Calculated properties

Crystal & Symmetry & Case & Theory & Remark & Result \\
\hline
tetragonal (P4mm) PbTiO$_3$(001) sandwiched between short-circuited Pt(001) electrodes & - & 16 cation planes thick, ending in TiO2 below and PbO above, fcc Pt strained to fit the film, abrupt single-domain model, polarized toward the top interface & TASK on r2SCAN+rVV10 geometries & the same calculation in HSE06 missed its lab check & electron injection barrier at the electrode from which the polarization points away 1.24 eV; φ$_{Bn}$ at the interface where P points from the film into the electrode 1.12 eV; depth of the valence-band maximum below the electrode Fermi level (P away from the interface) 1.32 eV; hole barrier height for polarization directed toward the interface 1.43 eV \\
In-Ga-Zn oxide (amorphous, 5:1:3 metal atomic ratio) & - & Zn atom (bonded to 3 O; to 4 O without the defect; 2.25 Å from the defect) at an O vacancy (charge 0; the missing O was bonded to 3 In; nearest metals In at 2.0 Å, Zn at 2.2 Å, In at 2.4 Å, In at 2.5 Å and In at 2.9 Å) & LAK on r2SCAN geometries & such values missed their lab check; a learned potential made the glass; the structure isn't a minimum in HSE06; it may ionize in a larger cell & ⁶⁷Zn C_Q -23.3 MHz \\
planar-constrained hexagonal h-AlN with 33.3% of the cations replaced by Lu & - & -1% biaxial strain relative to the wurtzite phase's (0001) plane, one Al$_{32}$Lu$_{16}$N$_{48}$ SQS cell & r2SCAN & not checked against measurements & energy difference from the wurtzite film, E − E$_{film}$(wurtzite) 389.5 meV per formula unit \\
gaseous NiF(dmap)⁻ & - & doublet, anion of: (1-dimethylamino-2-propoxo)fluoronickel & ωB97X-D3(BJ) & - & zero-point energy 4.705 eV \\
reaction RuO(MeCp)* → RuO* + (MeCp)* on Ru(0001) & - & - & rev-vdW-DF2 & this method puts whole depositions too far uphill & ΔE$_{rxn}$ (species adsorbed separately) -0.11 eV \\
Ta(NtBu)(NEt2)3 adsorbed on Si(111), with one H on each top Si atom & - & molecular adsorbate, areal density 0.65 nm⁻² & r2SCAN+rVV10 & - & d$_{min}$(H_ads···H_surf), nonbonded 2.09 Å; largest change in tantalum-nitrogen bond length on adsorption -0.014 Å \\
Σ9 (221)[1-10] symmetric tilt grain boundary in CsCl-type NiAl & - & - & r2SCAN + Landauer transport & this method missed its lab check on pure metals' clean boundaries; a lower structure may exist & RA product 1.11 fΩ m²; mean probability of electron backscattering at the interface 54.2 %; area-normalised Landauer conductance, G/A 0.4860 ×10¹⁵ S/m² \\
fcc Rh(100) with one adsorbed Cl atom per cell & - & 116 Å² surface cell & PBEsol + Boltzmann transport & the same calculation in r2SCAN missed its lab check & degree of diffuse electron scattering, 1 - p (0 when purely specular) 0.532; thickness-normalised excess resistivity Δρ·d for one surface of a thick film 3.57 μΩ cm nm; effective diffuse-scattering area per defect 17.5 Å²; increase in ρt over the clean surface, normalized to 1 defect per nm² 1.17 μΩ cm nm \\
the gas-phase dissociation BH(NEt2) → B(NEt2) + H & - & - & r2SCAN-D4//ωB97X-D3(BJ) & not checked against measurements & bond dissociation energy at 0 K 3.24 eV \\
dissociative electron ionisation of an isolated CFCl$_2$Br molecule into CFClBr⁺, atomic chlorine and 2 outgoing electrons & - & - & ωB97M-V//ωB97X-D3(BJ) & - & thermochemical threshold E$_{th}$(0 K) 11.24 eV \\
Mo(NtBu)2(NMe2)2 adsorbed on amorphous SiO2 with 4.1 F per nm² & - & molecular adsorbate, areal density 0.69 nm⁻² & r2SCAN+rVV10 & one small patch, and a learned potential made the glass; the surface is metastable, as it has a lower form & net Bader charge of the adsorbate 0.12 e; E$_{vac}$(after adsorption) − E$_{vac}$(before adsorption) -1.28 eV \\
gaseous RuHF2 & - & name: difluorohydridoruthenium & PBE0-D3(BJ)//ωB97X-D3(BJ) & not checked against measurements & ionisation energy (vertical) 10.67 eV; adiabatic IE 10.54 eV; vertical EA 1.75 eV; electron affinity E(optimized neutral) − E(optimized anion) 1.85 eV; E(neutral) − E(anion) at the anion's equilibrium geometry 2.00 eV \\
Al(C2H5)2I adsorbed on Al-terminated γ-TiAl(110) & - & - & r2SCAN+rVV10//rev-vdW-DF2 & the same calculation in rev-vdW-DF2 missed its lab check; some starts fell apart, so it may be short-lived; the slab's lower magnetic state isn't used & E$_{ads}$ (negative if bound) -1.63 eV; formation energy referenced to solid Al and gas-phase CH$_4$, HI and H$_2$ 0.47 eV \\
Mo(PhEt)2 adsorbed on Mo(110) precovered with 0.6 PhEt per nm² & - & 1.75 nm² cell, PhEt: ethylbenzene & r2SCAN+rVV10//rev-vdW-DF2 & the same calculation in rev-vdW-DF2 missed its lab check on clean surfaces & E$_{ads}$ (negative if bound) -2.17 eV; adsorption energy penalty vs. the clean surface (positive = weaker binding) 0.35 eV \\
clean Cu(111) & - & ordered monolayer of the thiol C6HF5S (R-SH → RS* + ½ H2, R = pentafluorophenyl), molecules packed at 3.64 per nm², 2 to a cell & rev-vdW-DF2 & this kind of calculation missed its lab check; without the metal adatoms that real thiolates bind; such tilts were far too large & mean θ$_{tilt}$ (tail axis to surface normal) 38 ° \\
pair of neutral F and Nb atoms in vacuum & - & pair energy minus the sum of the isolated-atom energies, lowest state found & scalar-relativistic PBE0 & not checked against measurements & E$_{int}$ at R = 0.2 Å 7071.0 eV; E$_{int}$ at R = 0.25 Å 4432.5 eV; E$_{int}$ at R = 0.3 Å 2893.8 eV; E$_{int}$ at R = 0.35 Å 1965.7 eV; E$_{int}$ at R = 0.4 Å 1387.0 eV; E$_{int}$ at R = 0.45 Å 1011.0 eV \\
hydrogenated a-SiCN containing 39 atom % H (Si$_{36}$N$_{22}$C$_{28}$H$_{54}$ supercell) & - & reaction Si-C + H2S → Si-SH + H-C of one molecule with one Si-C bond, attack on one representative Si center with 1 H, 1 N and 2 C neighbors, breaking its 1.85 Å bond to C with 1 H and 3 Si neighbors at 106°, 110° and 116° to that bond & r2SCAN+rVV10 & this method missed its lab check on reaction energies; the glass is a bond-switching model & reaction energy relative to the gas-phase molecule and the pristine glass (negative = exothermic) 1.26 eV \\
O_i defect in amorphous In-Ga-Zn oxide, cation ratio In:Ga:Zn = 4:2:3 & - & at a site where it rests at charge 0 as a peroxide ion, with O bonded to Ga at 1.96 Å, In at 2.19 Å, and O bonded to In at 2.09 Å, Zn at 2.19 Å, In at 2.64 Å & HISS & a learned potential made the glass; not checked against measurements, and a related check on crystals missed; a single hole may be bound too weakly; one site in one model; includes a lasting rearrangement of the glass & (0/-) thermodynamic transition level below the conduction band edge 1.21 eV; (-/2-) thermodynamic transition level below the conduction band edge 1.66 eV; (0/-) thermodynamic transition level above the valence band edge 2.11 eV; (-/2-) thermodynamic transition level above the valence band edge 1.65 eV \\
polar orthorhombic (Pca21) ZrO2 with N on 6.25% of the anion sites and compensating vacancies on 3.12% of the O sites & - & stress-free, Zr32O58N4 cell & PBEsol & not checked against measurements; the polar phase is strongly distorted; a more distorted form of the stress-free polar phase is lower & a-axis lattice parameter 5.206 Å; lattice parameter b 5.074 Å; c 5.097 Å \\
zinc blende Al0.67Sc0.33N with Be on 12.5% of the cation sites and compensating vacancies on 4.17% of the N sites & - & stress-free, one quasi-random Al26Sc16Be6N46 cell & LDA & not checked against measurements & ΔE vs. wurtzite (B4) 99.7 meV per formula unit \\
a free-standing (010) film of 6 cation layers cut from polar orthorhombic (Pca21) Hf0.5Zr0.5O2 & - & polar axis c, Hf and Zr in alternate planes, bare & one-shot HSE06 on r2SCAN+rVV10 orbitals and geometries & not checked against measurements; the k-mesh can miss a band edge & electron affinity measured from the bulk E$_C$ to the mean of the two surface vacuum levels 2.68 eV \\
chlorine-passivated silicon (001) surface with 2×1 periodicity & - & neutral Sb atom on Si's site, periodic surface cell, 2.36 nm² & rev-vdW-DF2//r2SCAN+rVV10 & r2SCAN+rVV10 missed its lab check & energy of the atom in the outermost layer relative to the ninth layer 0.21 eV; second-layer (first subsurface layer) segregation energy, referenced to the ninth layer, negative if favourable -0.07 eV; E$_{seg}$(9→3), inter-row site, negative = favourable -0.04 eV; segregation energy from the ninth to the third atomic layer (under a dimer row), negative if favourable 0.05 eV; fourth-layer segregation energy between the dimer rows, referenced to the ninth layer, negative if favourable -0.09 eV; E(layer 4, under a dimer row) − E(layer 9) 0.09 eV \\
OH-terminated m-HfO$_2$(-111) (terminal OH: 2.3 nm⁻², bridging OH: 2.3 nm⁻²) & - & surface Hf atom (bonded to 6 O, and to O of the adsorbate; 1.6 Å below the adsorbate-free surface's top heavy atom; one of 2 alike) beside the adsorbed product of the step O-H* + Hf(OMe)4 → O-Hf(OMe)3* + MeOH, adsorbed at a surface density of 0.76 × 10¹⁴ per cm² & r2SCAN ΔSCF on r2SCAN+rVV10 geometries & its lab check passed, but had no case like this; the product may have lower forms; less sure for a transition metal in a compound & Hf 4f7/2 binding energy shift relative to the substrate peak 0.17 eV; initial-state contribution to the Hf 4f7/2 core-level shift relative to the substrate peak 0.04 eV; final-state (screening) contribution to the Hf 4f7/2 binding energy shift from the substrate line 0.13 eV \\
otherwise clean Si(111)2×2 with adatoms & - & reaction H* + H* → H2(g) (recombinative desorption) at an adatom and the nearest rest atom (Si-H and Ge-H), periodic surface cell, 1.54 nm² & rev-vdW-DF2//r2SCAN+rVV10 & r2SCAN+rVV10 missed its lab check on barriers & E$_{act}$ 1.81 eV; energy barrier of the reverse surface reaction, from adsorbed products 0.94 eV \\
Mg substituting for Zn at the 180° domain wall on (10-10) in wurtzite ZnO & - & inversion boundary IDB* with zigzag structure, defect with q = 0, periodic wall area 101 Å² per defect & HSE06 on r2SCAN+rVV10 geometries & not checked against measurements & trapping energy of the defect at the domain wall, positive if attractive 0.015 eV; defect energy offset between the two domains, magnitude 0.000 eV \\
gaseous RuEt(CO)2 & - & name: dicarbonyl(ethyl)ruthenium & r2SCAN-D4//ωB97X-D3(BJ) & not checked against measurements & ionisation energy (vertical) 8.54 eV; adiabatic IE 7.07 eV; vertical EA 1.53 eV; electron affinity E(optimized neutral) − E(optimized anion) 1.75 eV; E(neutral) − E(anion) at the anion's equilibrium geometry 1.84 eV \\
gas-phase ion-pair formation e⁻ + Co(MeCp)H → CoH⁺ + MeCp⁻ + e⁻ & - & - & B2GP-PLYP-D3(BJ)//ωB97X-D3(BJ) & not checked against measurements & thermochemical threshold E$_{th}$(0 K) 9.51 eV \\
ZnO & P63mc & Co on Zn's site at the inversion domain boundary of the type IDB* on (10-10), charge 0 & r2SCAN & not checked against measurements & E$_{seg}$ at the site nearest the fault plane, negative for binding -0.009 eV \\
non-crystalline Al$_2$O$_3$ layer over a non-crystalline InGaZn$_4$O$_7$ underlayer & - & added C atom (bonded to 1 H at 1.09 Å and 4 Zn at 1.92 to 2.05 Å; 2.0 Å into the amorphous InGaZn4O7 from the interface) at C on O's site with added H (charge -1; 1.6 Å into the amorphous InGaZn4O7 from the interface) in a stack & HSE06 & one small model of the interface; a lower structure may be missing & carbon partial atomic charge (IAO scheme, ground state) -1.86 e \\
bare non-crystalline InGaZnO$_4$ & - & surface O atom (bonded to H and 2 Ga; 0.4 Å below the adsorbate-free surface's top heavy atom) beside reacted H2S (split into SH (on Zn) and H (on O)), adsorbed at a surface density of 0.86 × 10¹⁴ per cm² & r2SCAN+rVV10 & one small patch, and a learned potential made the glass; other products may be lower & bond length d(O-H) 0.96 Å; O-Ga bond length (min) 1.94 Å; maximum O–Ga bond length 1.96 Å \\
zincblende silicon carbide & - & B interstitial defect, charge state +3, free-carrier scattering neglected & PBEsol (partly with r2SCAN force constants) + T-matrix and Boltzmann transport & the same calculation in r2SCAN missed its lab check on dopants that give free carriers; the defect's scattering is probably a little low; may not be converged in the phonon mesh & number density of defects degrading the 300 K lattice thermal conductivity by 10% 1.3e+19 per cm³; number density of defects degrading the 300 K lattice thermal conductivity by 50% 3.9e+20 per cm³ \\
gas-phase reaction V(vinyl)4 → V(vinyl)3 + vinyl & - & - & a collision-limit estimate on ωB97M(2)//PBE0-D3(BJ) & not checked against measurements & log₁₀ of the upper-bound high-pressure-limit rate coefficient in s⁻¹ at 200 °C -5.1; log₁₀ of the upper-bound high-pressure-limit rate coefficient in s⁻¹ at 300 °C -0.9; log₁₀ of the upper-bound high-pressure-limit rate coefficient in s⁻¹ at 400 °C 2.1 \\